Calculated properties

At the PBEsol on HSE06 geometries level, the point defect Fe_i in zinc-blende GaAs (charge +1, spin 3/2, about C3v symmetry, nucleus: As with 4 Ga at 2.47 to 2.49 Å and 1 Fe at 2.88 Å, 2.88 Å from the atom with the most spin, mean of 3 alike) shows an eQV_zz/h at the ⁷⁵As nucleus of 38.9 MHz and a net spin within the atom's Voronoi cell of 0.000 electrons.